Calculated properties

We ran r²SCAN on an added W atom in RuSi in Pm-3m (having taken the site of one Si, which it pushed off) and found that its local magnetic moment on W is 0 Bohr magnetons, its relaxation volume is 31.4 Å³, its minimum W-Si distance is 2.50 Å and its minimum W-Ru distance is 2.61 Å. When W diffusing by the vacancy mechanism in iridium monosilicide in Pnma (at an Ir lattice site with a paired Ir vacancy, cell axes ordered b < a < c) is calculated with optB86b-vdW on r²SCAN geometries, the transition-state tungsten magnetic moment is 0 Bohr magnetons.